{"compound": "NaLiSe", "space_group": "F-43m", "method": "LDA", "m_e* [mₑ]": 0.25}
{"compound": "hexagonal Ta2NbC3", "space_group": "P-6m2, no. 187", "system": "uniaxial strain ε = -3% along [0001]", "method": "r2SCAN", "average volume per atom [Å³/atom]": 13}
{"compound": "hexagonal Os (osmium)", "space_group": "P6_3/mmc, no. 194", "method": "PBEsol", "lowest optical-branch frequency at the BZ center (negative for an imaginary mode) [cm-1]": 166.2}
{"compound": "CdMg3O4", "system": "2D slab", "method": "HSE06", "calculated direct band gap [eV]": 3.875}
{"compound": "orthorhombic K2CuAs", "space_group": "Cmcm, no. 63", "method": "PBE", "remark": "doubtful", "static dielectric constant": 12}
{"compound": "tetragonal BaCo2Bi2O", "space_group": "P4/mmm, no. 123", "system": "ε_biax = -2.25% in the (001) plane", "method": "MACE-MPA-0 (machine-learned potential)", "energy relative to the unstrained structure [meV per atom]": 7.434, "half-trace of the in-plane stress tensor (compression negative) [GPa]": -2.121}
{"compound": "rhombohedral GeSi9", "space_group": "R3m, no. 160", "system": "ε_biax = +1.5% in the (0001) plane", "method": "LDA", "lattice parameter a [Å]": 3.899, "lattice parameter c [Å]": 46.69, "theoretical density [g/cm^3]": 2.637, "mean nearest-neighbor separation [Å]": 2.352, "distance from silicon to the closest atom in its first coordination shell [Å]": 2.340, "maximum distance from Si to its first-shell neighbors [Å]": 2.389}
{"compound": "rhombohedral Ga4NPAs2", "space_group": "R3m, no. 160", "method": "r2SCAN", "remark": "doubtful: it includes the strain energy of another functional's geometry", "formation energy from the elements [eV atom⁻¹]": -0.3}
{"compound": "trigonal CoNiSn", "space_group": "P3m1, no. 156", "method": "PBEsol", "remark": "doubtful", "formation energy from the elements [eV atom⁻¹]": -0.1}
{"compound": "monoclinic InAlB2Sb4", "space_group": "Cm, no. 8", "system": "ε_biax = -2% in the (001) plane", "method": "PBEsol", "lattice parameter a [Å]": 13.73, "unit cell dimension b [Å]": 3.955, "lattice parameter c [Å]": 7.133, "theoretical density [g/cm^3]": 5.640, "mean nearest-neighbor separation [Å]": 2.382, "distance from antimony to the closest atom in its first coordination shell [Å]": 2.250}
{"compound": "monoclinic Ag3Au3Bi2", "space_group": "Pm, no. 6", "system": "at 1.5 GPa", "method": "PBEsol", "average volume per atom [Å³/atom]": 20}
{"compound": "trigonal Pt2Al3", "space_group": "P-3m1, no. 164", "method": "PET-OMat-S (machine-learned potential)", "average volume per atom [Å³/atom]": 16}
{"compound": "GaSb (gallium antimonide)", "method": "r2SCAN", "average volume per atom [Å³/atom]": 29}
{"compound": "monoclinic MgSiO3 (magnesium metasilicate)", "space_group": "Cm, no. 8", "system": "ε_biax = -0.75% in the (100) plane", "method": "rigid-ion Morse (force field)", "energy relative to the unstrained structure [meV per atom]": 0.623, "half-trace of the in-plane stress tensor (compression negative) [GPa]": -1.321}
{"compound": "K2Mn2Nb4O13", "space_group": "C2/m", "method": "PBE+U", "average volume per atom [Å³/atom]": 15}
{"compound": "rhombohedral TiSn3S8", "space_group": "R-3m, no. 166", "system": "uniaxial strain ε = +3% along [11-20]", "method": "PBEsol", "calculated direct band gap [eV]": 0.400}
{"compound": "1T-hafnium diselenide", "space_group": "P-3m1, no. 164", "system": "ε_biax = -3% in the (0001) plane", "method": "LDA", "energy relative to the unstrained structure [meV per atom]": 19.58, "half-trace of the in-plane stress tensor (compression negative) [GPa]": -4.575}
{"compound": "hexagonal IrCu", "space_group": "P-6m2, no. 187", "system": "+2.25% (0001) biaxial strain, out-of-plane dimension fixed", "method": "PET-OMat-S (machine-learned potential)", "energy relative to the unstrained structure [meV per atom]": 22.70, "half-trace of the in-plane stress tensor (compression negative) [GPa]": 11.46}
{"compound": "tetragonal Sc2BN3", "space_group": "P4/mmm, no. 123", "method": "PBEsol", "formation energy from the elements [eV atom⁻¹]": -0.8}
{"compound": "TlAg3Se2", "space_group": "C2/m", "system": "-0.8% biaxial strain in the (001) plane", "method": "HSE06@PBE", "calculated direct band gap [eV]": 1.173}
{"compound": "orthorhombic Pb3Si5", "space_group": "Amm2, no. 38", "method": "PBEsol", "average volume per atom [Å³/atom]": 27}
{"compound": "hexagonal CaCuP", "space_group": "P6_3/mmc, no. 194", "system": "uniaxial strain ε = +3% along [0001]", "method": "revTPSS", "density of states within about 0.2 eV of the Fermi energy [states/eV per atom]": 0.196}
{"compound": "Mg3ZnO4", "space_group": "R-3m", "system": "+1% uniaxial strain along [11-20], other dimensions held", "method": "r2SCAN", "calculated E_gap [eV]": 4.0}
{"compound": "trigonal WSeTe", "space_group": "P-3m1, no. 164", "method": "LDA", "formation energy from the elements [eV atom⁻¹]": -0.3}
{"compound": "orthorhombic ZrHfO4", "space_group": "Cmmm, no. 65", "method": "PET-OMAD-S (machine-learned potential)", "average volume per atom [Å³/atom]": 13}
{"compound": "monoclinic Nb3TiO8", "space_group": "C2/m, no. 12", "method": "rSCAN", "remark": "doubtful", "net magnetic moment μ [μB per atom]": 0.2}
{"compound": "tetragonal Sr2SnTiO6", "space_group": "I4/m, no. 87", "method": "PBE", "calculated direct band gap [eV]": 3.138}
{"compound": "TiGe2TaO6", "space_group": "Fm-3m", "method": "PBEsol", "average volume per atom [Å³/atom]": 12}
{"compound": "rhombohedral AgAsS2", "space_group": "R-3m, no. 166", "method": "PBE+D3(BJ)", "formation energy from the elements [eV atom⁻¹]": -0.2}
{"compound": "In2Ga2P3Sb", "space_group": "Cm", "method": "PBEsol", "remark": "doubtful: it includes the strain energy of another functional's geometry", "formation energy from the elements [eV atom⁻¹]": -0.2}
{"compound": "cubic potassium antimonide", "system": "at the lattice parameters of K3Bi", "method": "PBEsol", "remark": "without LO-TO splitting", "highest-frequency Γ mode without LO–TO splitting [cm-1]": 109}
{"compound": "ZrSnS4", "system": "2D slab, at the lattice parameters of ZrSnSe4", "method": "HSE06", "ionization potential [eV]": 7.3}